{"compound": "amorphous InGaZnO4 of low density (5.24 g/cm³)", "system": "Ga atom (bonded to 4 O; 3.96 Å from the defect) at interstitial H (charge -1; as H on metal; nearest metals In at 1.8 Å, In at 1.9 Å, Zn at 2.6 Å, Ga at 2.8 Å and In at 3.4 Å)", "method": "LAK on r2SCAN geometries", "remark": "such values missed their lab check; a learned potential made the glass; usually not the lowest form at this charge; includes a lasting rearrangement of the glass; the sign means little, as η is near 1", "⁷¹Ga NMR quadrupolar coupling parameter C_Q [MHz]": -14.5}
{"compound": "Y2Ir3Si5", "space_group": "Ibam", "system": "r2SCAN structure, axes c < a < b", "method": "LAK + Boltzmann transport with a constant mean free path", "remark": "the same calculation in r2SCAN missed its lab check", "ordinary Hall coefficient for B ∥ a and ωcτ ≪ 1 at 295 K (RH < 0 for electrons) [×10⁻¹⁰ m³/C]": 4.35, "low-field ordinary Hall constant at 295 K for a field applied along the b direction (positive if hole-like) [×10⁻¹⁰ m³/C]": -2.92, "low-field ordinary Hall coefficient RH at 295 K for B ∥ c [×10⁻¹⁰ m³/C]": 3.06, "ordinary ⟨RH⟩ (295 K, B → 0, orientation average) [×10⁻¹⁰ m³/C]": 1.50}
{"compound": "bare C54-TiSi2(001)", "system": "F atom (bonded to B) of intact adsorbed BF3, coverage 0.64 per nm²", "method": "r2SCAN on r2SCAN+rVV10 geometries", "remark": "the thin slab distorts; the surface is metastable, as it has a lower form", "Bader atomic charge q(F) in the electronic ground state [e]": -0.84, "F Bader charge (core-hole state, incl. hole charge) [e]": -0.03, "ΔN_Bader of the adsorbate (core-hole state minus ground state, overestimates charge transfer)": 0.49}
{"compound": "beta-Si3N4", "space_group": "P63/m", "system": "Os on Si's site, net spin 1 μB at charge -5 and 0 μB at charge -6", "method": "HSE06", "remark": "an unsure charge correction; such values missed their lab check", "lattice relaxation energy in charge state -5, starting from the relaxed structure of charge state -6 [eV]": 0.64, "Huang–Rhys factor on the q = -5 potential energy surface, starting from the q = -6 structure": 11, "effective harmonic phonon energy of the q = -5 potential energy curve in the -5/-6 configuration coordinate diagram [meV]": 46, "lattice relaxation energy in charge state -6, starting from the relaxed structure of charge state -5 [eV]": 0.65, "Huang–Rhys factor on the q = -6 potential energy surface, starting from the q = -5 structure": 11, "effective harmonic phonon energy of the q = -6 potential energy curve in the -5/-6 configuration coordinate diagram [meV]": 47}
{"compound": "Mo_Ni substitutional defect 0.7 Å beneath the Ni-terminated (100) surface of δ-Ni2Si", "system": "axes b < a < c", "method": "rev-vdW-DF2", "Mo z-coordinate relative to the top atoms of the clean slab (positive towards vacuum) [Å]": -0.73, "Δr(Mo) relative to the lattice site [Å]": 0.52, "shortest Mo–Ni distance [Å]": 2.39, "shortest Mo–Si distance [Å]": 2.44, "net Bader charge of Mo [e]": 0.40, "largest host-lattice atomic displacement u_max [Å]": 1.11}
{"compound": "methyl-functionalized amorphous SiO2 (model of SiOCH) with 2.8 Si-CH3/nm² and 1.4 OH/nm²", "system": "reaction CF3C2H4SH → C3H4F3S* + H* (by S-H scission, opening one of the surface's Si-O bonds), 1.45 nm² cell", "method": "optB88-vdW//r2SCAN+rVV10", "remark": "r2SCAN+rVV10 missed its lab check on barriers; one patch of a glass that a learned potential made; the slab may have a lower form", "activation barrier from the adsorbed state [eV]": 1.48, "ΔETS (vs. separated reactants) [eV]": 0.57}
{"compound": "CCN(a) → CN(a) + C(a), Al3Ti(110), Al termination", "method": "RPBE//rev-vdW-DF2", "remark": "a much lower path may exist", "forward activation barrier from the adsorbed reactant [eV]": 2.10}
{"compound": "bare Ru(0001)", "system": "Cl atom (bonded to 3 Ru of the surface; one of 2 alike) of reacted Cl2 (split into 2 × Cl (on Ru)), coverage 0.99 per nm²", "method": "RPBE ΔSCF on r2SCAN+rVV10 geometries", "remark": "other products may be lower", "Cl 2p3/2 binding energy (referenced to the Fermi level, calibrated to one measured line) [eV]": 198.91}